Simulation summary

formula; functional; remark; result
gas-phase reaction Ti(NMe2)3(OtBu) → Ti(NMe2)3(OH) + Me2C=CH2; r²SCAN-D4//PBE0-D3(BJ); not checked against measurements; heat of reaction at 298 K (ΔH, negative if exothermic) 77.0 kJ mol⁻¹
gas-phase reaction Zr(N(CH3)2)4 → Zr(N(CH3)2)3 + N(CH3)2; rev-vdW-DF2//PBE0-D3(BJ); not checked against measurements; ΔH_rxn at 298 K 351.5 kJ mol⁻¹